First-principles data

Q: What does rVV10 give for a neutral O-site vacancy (VO) (site 1 of 3) in Sn2O3 (C2/m) (30-atom cell)?
A: The calculated widest gap near the Fermi level is 0.676 eV and the calculated gap between filled and empty levels is 0.676 eV.

Q: What does DFT (PBEsol) give for a neutral O vacancy (site 2 of 4) in MgZn7O8 (C2) (32-atom cell)?
A: The calculated widest gap near the Fermi level is 1.702 eV and the calculated gap between filled and empty levels is 1.702 eV.